ZrO₂:Al (6.25 cat%) in the monoclinic P21/c phase with compensating V_O on 1.56% of sites, clamped to the polar phase's (001) plane at -3% biaxial strain, in its own lowest orientation, one quasi-random Zr30Al2O63 cell by r²SCAN+rVV10 → average dynamical charge of Al, Born (transverse) 3.36 e, average dynamical charge of Zr, Born (transverse) 5.26 e, average dynamical charge of O, Born (transverse) -2.61 e